DFT results

## gaseous Ir(OH)3, name: trihydroxoiridium
ωB97M-V//ωB97X-D3(BJ) results
Ir 5d share of the extra electron's orbital in the relaxed anion: 70 %
O 2p share of the extra electron's orbital in the relaxed anion: 28 %
root-mean-square radius of the extra electron's orbital in the relaxed anion: 1.4 Å

## gaseous Ir(PF3)4, name: tetrakis(trifluorophosphine)iridium
ωB97M-V//ωB97X-D3(BJ) results
Ir 5d share of the extra electron's orbital in the relaxed anion: 40 %
P 3p share of the extra electron's orbital in the relaxed anion: 27 %
P 3s share of the extra electron's orbital in the relaxed anion: 14 %
F 2p share of the extra electron's orbital in the relaxed anion: 11 %
share of the extra electron's orbital in the relaxed anion that lies outside the free atoms' occupied shells: 7 %
root-mean-square radius of the extra electron's orbital in the relaxed anion: 1.9 Å